First-principles data

| compound | space group | functional | formation energy [eV atom⁻¹] |
|---|---|---|---|
| tetragonal LiSrVO4 (lithium strontium vanadate) | I-4 | DFT-r2SCAN | -2.87 |
| orthorhombic Be1 Mg3 S4 | Pmn2_1 | DFT-r2SCAN | -1.51 |
| rhombohedral In2 Sb1 Te4 | R-3m | optB86b-vdW | -0.20 |
| cubic Be2 Li1 Pd1 | Fm-3m | DFT-r2SCAN | -0.27 |